First-principles data

Q: What does scalar-relativistic r2SCAN give for a single gas-phase pair of neutral Ar and Br atoms (minimum-energy electronic state among those found)?
A: The highest occupied one-electron energy level at an internuclear separation of 0.5 Å is -3.50 eV, the highest occupied one-electron energy level at an internuclear separation of 0.6 Å is -3.07 eV, the highest occupied one-electron energy level at an internuclear separation of 0.7 Å is -3.40 eV, the highest occupied one-electron energy level at an internuclear separation of 0.8 Å is -3.80 eV, the highest occupied one-electron energy level at an internuclear separation of 0.9 Å is -2.40 eV and the highest occupied one-electron energy level at an internuclear separation of 1 Å is -1.41 eV.

Q: What does scalar-relativistic r2SCAN give for a single gas-phase pair of neutral Re and Bi atoms (minimum-energy electronic state among those found)?
A: The highest occupied one-electron energy level at an internuclear separation of 1.6 Å is -4.62 eV, the highest occupied one-electron energy level at an internuclear separation of 1.8 Å is -5.11 eV, the highest occupied one-electron energy level at an internuclear separation of 2 Å is -4.41 eV, the highest occupied one-electron energy level at an internuclear separation of 2.2 Å is -4.29 eV and the highest occupied one-electron energy level at an internuclear separation of 2.4 Å is -4.21 eV.

Task: estimate the scalar-relativistic r2SCAN result for an isolated pair of neutral Cr and Zn atoms (lowest electronic state found).
Answer: highest occupied one-electron energy level at an internuclear separation of 0.6 Å -2.75 eV, highest occupied one-electron energy level at an internuclear separation of 0.7 Å -3.92 eV, highest occupied one-electron energy level at an internuclear separation of 0.8 Å -4.40 eV, highest occupied one-electron energy level at an internuclear separation of 0.9 Å -4.20 eV, highest occupied one-electron energy level at an internuclear separation of 1 Å -3.39 eV and highest occupied one-electron energy level at an internuclear separation of 1.1 Å -3.37 eV

Q: What does scalar-relativistic r2SCAN give for a single gas-phase pair of neutral Ti and Zr atoms (minimum-energy electronic state among those found)?
A: The highest occupied one-electron energy level at an internuclear separation of 0.6 Å is -4.84 eV, the highest occupied one-electron energy level at an internuclear separation of 0.7 Å is -4.44 eV, the highest occupied one-electron energy level at an internuclear separation of 0.8 Å is -5.74 eV, the highest occupied one-electron energy level at an internuclear separation of 0.9 Å is -5.37 eV, the highest occupied one-electron energy level at an internuclear separation of 1 Å is -4.44 eV and the highest occupied one-electron energy level at an internuclear separation of 1.1 Å is -3.90 eV.

Q: What does scalar-relativistic r2SCAN give for a single gas-phase pair of neutral Mn and Ag atoms (minimum-energy electronic state among those found)?
A: The highest occupied one-electron energy level at an internuclear separation of 2 Å is -4.02 eV, the highest occupied one-electron energy level at an internuclear separation of 2.2 Å is -4.07 eV and the highest occupied one-electron energy level at an internuclear separation of 2.4 Å is -4.10 eV.

Q: What does scalar-relativistic r2SCAN give for a single gas-phase pair of neutral Ne and Br atoms (minimum-energy electronic state among those found)?
A: The highest occupied one-electron energy level at an internuclear separation of 0.45 Å is -4.42 eV, the highest occupied one-electron energy level at an internuclear separation of 0.5 Å is -5.05 eV, the highest occupied one-electron energy level at an internuclear separation of 0.6 Å is -4.38 eV, the highest occupied one-electron energy level at an internuclear separation of 0.7 Å is -3.91 eV, the highest occupied one-electron energy level at an internuclear separation of 0.8 Å is -3.71 eV and the highest occupied one-electron energy level at an internuclear separation of 0.9 Å is -3.56 eV.

Q: What does scalar-relativistic r2SCAN give for a single gas-phase pair of neutral In and I atoms (minimum-energy electronic state among those found)?
A: The highest occupied one-electron energy level at an internuclear separation of 0.35 Å is -6.28 eV, the highest occupied one-electron energy level at an internuclear separation of 0.4 Å is -6.22 eV, the highest occupied one-electron energy level at an internuclear separation of 0.45 Å is -5.39 eV, the highest occupied one-electron energy level at an internuclear separation of 0.5 Å is -5.17 eV, the highest occupied one-electron energy level at an internuclear separation of 0.6 Å is -4.87 eV and the highest occupied one-electron energy level at an internuclear separation of 0.7 Å is -3.62 eV.

Q: What does scalar-relativistic r2SCAN give for a single gas-phase pair of neutral Br and Pt atoms (minimum-energy electronic state among those found)?
A: The highest occupied one-electron energy level at an internuclear separation of 0.35 Å is -4.29 eV, the highest occupied one-electron energy level at an internuclear separation of 0.4 Å is -4.17 eV, the highest occupied one-electron energy level at an internuclear separation of 0.45 Å is -4.12 eV, the highest occupied one-electron energy level at an internuclear separation of 0.5 Å is -3.69 eV, the highest occupied one-electron energy level at an internuclear separation of 0.6 Å is -3.05 eV and the highest occupied one-electron energy level at an internuclear separation of 0.7 Å is -2.90 eV.

Q: What does scalar-relativistic r2SCAN give for a single gas-phase pair of neutral Sc and Sr atoms (minimum-energy electronic state among those found)?
A: The highest occupied one-electron energy level at an internuclear separation of 2 Å is -2.21 eV, the highest occupied one-electron energy level at an internuclear separation of 2.2 Å is -2.62 eV, the highest occupied one-electron energy level at an internuclear separation of 2.4 Å is -2.60 eV, the highest occupied one-electron energy level at an internuclear separation of 2.6 Å is -3.02 eV, the highest occupied one-electron energy level at an internuclear separation of 2.8 Å is -3.08 eV and the highest occupied one-electron energy level at an internuclear separation of 3 Å is -3.14 eV.

Task: estimate the scalar-relativistic r2SCAN result for a single gas-phase pair of neutral H and Os atoms (minimum-energy electronic state among those found).
Answer: highest occupied one-electron energy level at an internuclear separation of 0.07 Å -4.92 eV, highest occupied one-electron energy level at an internuclear separation of 0.1 Å -4.94 eV, highest occupied one-electron energy level at an internuclear separation of 0.125 Å -4.91 eV, highest occupied one-electron energy level at an internuclear separation of 0.15 Å -5.28 eV, highest occupied one-electron energy level at an internuclear separation of 0.2 Å -5.27 eV and highest occupied one-electron energy level at an internuclear separation of 0.25 Å -5.29 eV

Q: What does scalar-relativistic r2SCAN give for a single gas-phase pair of neutral Kr and Rb atoms (minimum-energy electronic state among those found)?
A: The highest occupied one-electron energy level at an internuclear separation of 3.5 Å is -2.36 eV and the highest occupied one-electron energy level at an internuclear separation of 3.75 Å is -2.39 eV.

Q: What does scalar-relativistic r2SCAN give for a single gas-phase pair of neutral Be and Au atoms (minimum-energy electronic state among those found)?
A: The highest occupied one-electron energy level at an internuclear separation of 0.45 Å is -4.00 eV, the highest occupied one-electron energy level at an internuclear separation of 0.5 Å is -3.98 eV, the highest occupied one-electron energy level at an internuclear separation of 0.6 Å is -4.00 eV, the highest occupied one-electron energy level at an internuclear separation of 0.7 Å is -3.99 eV, the highest occupied one-electron energy level at an internuclear separation of 0.8 Å is -3.64 eV and the highest occupied one-electron energy level at an internuclear separation of 0.9 Å is -4.04 eV.

Task: estimate the scalar-relativistic r2SCAN result for an isolated neutral Y–Y atom pair (minimum-energy electronic state among those found).
Answer: highest occupied one-electron energy level at an internuclear separation of 1.3 Å -3.98 eV, highest occupied one-electron energy level at an internuclear separation of 1.4 Å -3.52 eV, highest occupied one-electron energy level at an internuclear separation of 1.5 Å -3.00 eV, highest occupied one-electron energy level at an internuclear separation of 1.6 Å -2.66 eV, highest occupied one-electron energy level at an internuclear separation of 1.8 Å -2.34 eV and highest occupied one-electron energy level at an internuclear separation of 2 Å -2.49 eV

Task: estimate the scalar-relativistic r2SCAN result for a single gas-phase pair of neutral Sc and Tl atoms (minimum-energy electronic state among those found).
Answer: highest occupied one-electron energy level at an internuclear separation of 0.3 Å -5.07 eV, highest occupied one-electron energy level at an internuclear separation of 0.35 Å -4.85 eV, highest occupied one-electron energy level at an internuclear separation of 0.4 Å -3.28 eV, highest occupied one-electron energy level at an internuclear separation of 0.45 Å -3.05 eV, highest occupied one-electron energy level at an internuclear separation of 0.5 Å -3.10 eV and highest occupied one-electron energy level at an internuclear separation of 0.6 Å -3.59 eV

Task: estimate the scalar-relativistic r2SCAN result for a single gas-phase pair of neutral Ti and Pb atoms (minimum-energy electronic state among those found).
Answer: highest occupied one-electron energy level at an internuclear separation of 1.3 Å -3.94 eV, highest occupied one-electron energy level at an internuclear separation of 1.4 Å -4.32 eV, highest occupied one-electron energy level at an internuclear separation of 1.5 Å -4.33 eV, highest occupied one-electron energy level at an internuclear separation of 1.6 Å -4.29 eV, highest occupied one-electron energy level at an internuclear separation of 1.8 Å -4.22 eV and highest occupied one-electron energy level at an internuclear separation of 2 Å -3.89 eV

Q: What does scalar-relativistic r2SCAN give for a single gas-phase pair of neutral Se and Ba atoms (minimum-energy electronic state among those found)?
A: The highest occupied one-electron energy level at an internuclear separation of 1.3 Å is -2.69 eV, the highest occupied one-electron energy level at an internuclear separation of 1.4 Å is -2.51 eV, the highest occupied one-electron energy level at an internuclear separation of 1.5 Å is -2.65 eV, the highest occupied one-electron energy level at an internuclear separation of 1.6 Å is -2.69 eV, the highest occupied one-electron energy level at an internuclear separation of 1.8 Å is -2.60 eV and the highest occupied one-electron energy level at an internuclear separation of 2 Å is -3.16 eV.